Pb2IrBr8 (P-1) by hybrid DFT (HSE06) → largest unsigned sphere-projected magnetic moment among iridium sites 0.46 Bohr magnetons
CsF6HgK2 (#14) by hybrid DFT (HSE06) → largest unsigned sphere-projected magnetic moment among mercury sites 0.36 Bohr magnetons, largest unsigned sphere-projected magnetic moment among fluorine sites 0.17 Bohr magnetons
Cu3Fe4O24V6 (#1) by hybrid DFT (HSE06) → largest unsigned sphere-projected magnetic moment among iron sites 3.97 Bohr magnetons, largest unsigned sphere-projected magnetic moment among copper sites 0.76 Bohr magnetons, largest unsigned sphere-projected magnetic moment among oxygen sites 0.12 Bohr magnetons
CdO6PdRh2 (#65) by hybrid DFT (HSE06) → largest unsigned sphere-projected magnetic moment among rhodium sites 0.46 Bohr magnetons, largest unsigned sphere-projected magnetic moment among palladium sites 0.21 Bohr magnetons, largest unsigned sphere-projected magnetic moment among oxygen sites 0.17 Bohr magnetons
IrNi2O6Zn (#146) by hybrid DFT (HSE06) → largest unsigned sphere-projected magnetic moment among nickel sites 1.63 Bohr magnetons, largest unsigned sphere-projected magnetic moment among iridium sites 1.10 Bohr magnetons, largest unsigned sphere-projected magnetic moment among oxygen sites 0.19 Bohr magnetons
Sr2Cu5F14 (C2/c) by hybrid DFT (HSE06) → largest unsigned sphere-projected magnetic moment among copper sites 0.82 Bohr magnetons
K2NpO4(O2) (C2/m) by hybrid DFT (HSE06) → largest unsigned sphere-projected magnetic moment among oxygen sites 0.31 Bohr magnetons
CrNa3O6Yb2 (#12) by hybrid DFT (HSE06) → largest unsigned sphere-projected magnetic moment among chromium sites 2.53 Bohr magnetons, largest unsigned sphere-projected magnetic moment among ytterbium sites 0.98 Bohr magnetons
O6Pb2TiV (#107) by hybrid DFT (HSE06) → largest unsigned sphere-projected magnetic moment among vanadium sites 0.71 Bohr magnetons
CrGaO6Sn (#102) by hybrid DFT (HSE06) → largest unsigned sphere-projected magnetic moment among chromium sites 1.07 Bohr magnetons
AlBr6Mn (#12) by hybrid DFT (HSE06) → largest unsigned sphere-projected magnetic moment among manganese sites 3.96 Bohr magnetons
NbO5W (#15) by hybrid DFT (HSE06) → largest unsigned sphere-projected magnetic moment among tungsten sites 0.40 Bohr magnetons